First-principles data

| Compound | Case | Functional | Remark | Result |
|---|---|---|---|---|
| OH-terminated α-cristobalite SiO2(101) with 4.9 OH nm⁻² as single silanols | reaction O-TaCl3(OH)* + H2O → O-TaCl2(OH)2* + HCl (co-reactant's ligand exchange; following O-H* + TaCl5 → O-TaCl4* + HCl and then O-TaCl4* + H2O → O-TaCl3(OH)* + HCl; the grafted Ta is bonded to one O and one OH of the surface), lateral cell size 1.63 nm² | HSE06-D3(BJ)//r²SCAN+rVV10 | r2SCAN+rVV10 missed its lab check on barriers; no saddle was found | reaction barrier with respect to the adsorbed initial state 1.10 eV; effective barrier with desorption included (largest climb from any state to a later one along the reaction path) 1.10 eV |
| clean Ge(111)-(2×2) adatom reconstruction | reaction Ge2H6(g) → Ge2H5* + H* (dissociative adsorption; Ge2H5 goes to the Ge adatom and H to the Ge rest atom) at an adatom and the nearest rest atom (bare Ge and bare Ge), lateral cell area of 1.66 nm² | r²SCAN+rVV10 | this method missed its lab check on barriers; a lower path may exist | energy barrier measured from the adsorbed state 0.94 eV; TS energy vs. separated reactants 0.58 eV; Ea,rev 1.76 eV; energetic span of the reaction path (largest rise from any state to a later one) 0.94 eV |